DFT results

K3Mg2H7 [I4/mmm] | r²SCAN | shear modulus μ: 22.7 GPa | elastic modulus: 53.8 GPa | transverse contraction ratio: 0.18 | ρ_calc: 1.67 g/cc | inverse volume compressibility: 28.3 GPa | universal anisotropy: 0.26
Sr3US6 [R-3c] | HSE06 | calculated energy gap: 2.12 eV
GaZn2NiSc4 [R-3m, #166] | r²SCAN | formation energy per atom: -0.49 eV atom⁻¹
La5Mg2Ru3 [I213] | r²SCAN | calculated energy gap: 0.00 eV